Computed values

According to r²SCAN on HSE06 geometries, a phosphorus antisite on the gallium site (PGa) in zinc-blende GaP (F-43m) (charge +1, spin 1/2, about C3v symmetry, nucleus: Ga with 4 P at 2.35 to 2.43 Å, 4.57 Å from the atom with the most spin, mean of 6 alike) (remark: the isotropic part lacks core polarization; in a test radical the isotropic part was over 25% off the all-electron value) has an isotropic hyperfine parameter a(⁶⁹Ga) of -4.79 MHz and an anisotropic part (A∥ − a_iso)/2 of the ⁶⁹Ga hyperfine interaction of -0.62 MHz. At the r²SCAN on r²SCAN+rVV10 geometries level, intact adsorbed SiH4 on pristine (-111) facet of m-ZrO2 (coverage 0.75 per nm²) (remark: at best metastable, as a reacted form is lower) shows an adsorbate-induced vacuum level shift relative to the adsorbate-free surface of 0.33 eV. According to r²SCAN ΔSCF on HSE06 geometries, an O atom (bonded to 1 H at 0.96 Å, 1 Ga at 1.86 Å and 1 Zn at 2.02 Å; bonded to the added H; 0.4 Å into the amorphous InGa3Zn2O8 from the interface) at Si on Ga's site with added H (charge +2; 1.8 Å into the amorphous InGa3Zn2O8 from the interface) in a stack of amorphous HfO2 on amorphous InGa3Zn2O8 (remark: atoms' shifts narrowly missed their lab check; one small model of the interface; includes a wider rearrangement of the stack) has a ΔEB(O 1s) referenced to the average line position inside the a-InGa3Zn2O8 layer without the defect of 1.83 eV. According to PW6B95-D3(BJ)//ωB97X-D3(BJ), the ligand redistribution SiHCl3(g) + BBr3(g) → SiBrCl3(g) + BHBr2(g) (remark: not checked against measurements) has a ΔH‡(298 K) relative to separated reactants on the singlet surface of 96.3 kJ/mol. According to r²SCAN with a full core hole, an O atom (neighbours In at 2.13 Å (which has 5 O), In at 2.21 Å (5 O), In at 2.22 Å (6 O), In at 2.23 Å (6 O)) in a-InZnO (In:Zn = 5:1) (defect-free, quenched sample 7, 1 eV broadening, energy scale calibrated to ZnO's measured peak) (remark: such values missed their lab check; a learned potential made the glass) has a X-ray absorption onset E_onset at the O K edge (0.25 Mb criterion) of 531.54 eV, an intensity-weighted mean energy of the O K-edge absorption (528–548 eV) of 538.35 eV, a position of the 1st of 3 absorption peaks at the O K edge of 533.3 eV, an O K-edge NEXAFS peak energy (2nd peak out of 3) of 539.1 eV and a position of the 3rd of 3 oxygen K-edge X-ray absorption peaks of 543.9 eV. According to r²SCAN+rVV10, a cluster of 4 magnesium atoms on the ruthenium (0001) surface with a quarter monolayer of oxygen ordered (2×2) in hcp hollow sites (lowest flat-lying form) (remark: the slab's magnetism may be an artefact) has a shortest Mg-Mg distance in the cluster of 2.94 Å, a shortest adsorbate–O(surface) distance of 1.95 Å, a Q_Bader of the cluster of 5.14 e, a sum of the Hirshfeld spin moments of the cluster atoms of 0.0 μ_B and an adhesion energy relative to the free cluster frozen in its supported geometry (positive = bound) of 9.74 eV. At the HSE06 level, a V_O–S pair near the orthorhombic Hf0.5Zr0.5O2(100)/amorphous SiO2 heterointerface (0.3 Å into the orthorhombic Hf0.5Zr0.5O2 from interface 1) (remark: one site in one model; this method missed its lab check) shows an isotropic hyperfine coupling constant A_iso of the 33S nucleus with the most spin density, charge state +1 of 32.8 MHz. At the DD-PBE0 on HSE06 geometries level, a niobium-on-silicon substitution (NbSi) in zinc-blende SiGe (F-43m) (an ordered alloy, charge 0, spin 1/2, about D2d symmetry, nucleus: Si with 4 Ge at 2.40 Å, 3.95 Å from the atom with the most spin, mean of 4 alike) shows a ∫(ρ↑ − ρ↓) dV over the atom's Voronoi cell of -0.002 electrons.